Computed values

beta-tin-type InSb by DFT (PBEsol) -> formation enthalpy 0.0 eV/atom; vs measured: InSb (cubic, F-43m): formation enthalpy = -30.5 kJ/mol (298 K)